[hybrid DFT (HSE06)] Mg3FeSi2O8 (space group Pmc21): calculated band gap = 3.73 eV
[hybrid DFT (HSE06)] CuNiCo4S8 (space group F-43m): calculated band gap = 0.00 eV
[hybrid DFT (HSE06)] ZnPtCl6 (space group C2): calculated band gap = 3.17 eV
[hybrid DFT (HSE06)] PdAu2Zn (space group I4/mmm): calculated band gap = 0.00 eV
[hybrid DFT (HSE06)] BaIrO3 (space group P63/mmc): calculated band gap = 0.00 eV; vs measured: BaIrO3 (9R, C2/m): optical gap = 0.15 eV (single crystal, approximate, gap opening below the 180 K magnetic transition)
[hybrid DFT (HSE06)] KNdS2 (space group R-3m) (remark: 4f levels left out): calculated band gap = 3.12 eV
[hybrid DFT (HSE06)] Pb2YUS6 (space group R3): calculated band gap = 2.18 eV
[r²SCAN+rVV10] La8GeTe4S3 (space group R-3m): calculated band gap = 0.00 eV
[r²SCAN+U] KNpF5 (space group C2/c): calculated band gap = 2.80 eV
[hybrid DFT (HSE06)] CaRuO4 (space group P-1): calculated band gap = 2.28 eV
[hybrid DFT (HSE06)] CsKCl2 (space group R-3m): calculated band gap = 6.33 eV
[hybrid DFT (HSE06)] Rb4Au2SbP (space group Amm2): calculated band gap = 1.60 eV